Task: estimate the r2SCAN+rVV10 result for a surface Al atom (bonded to 6 Ru and 3 Al, and to Si of the adsorbate; 0.1 Å below the adsorbate-free surface's top heavy atom; one of 2 alike) beside intact adsorbed SiH3 on pristine RuAl(110) (surface coverage 1.00 nm⁻²) (remark: partly dissociated, with a bond stretched by over 18%; at best metastable, as a reacted form is lower).
Answer: shortest Al-Ru bond distance 2.45 Å, longest Al–Ru bond 2.59 Å, length of the shortest aluminum–aluminum bond 2.84 Å, d_max(Al–Al) 2.91 Å and surface–adsorbate Al–Si bond length 2.60 Å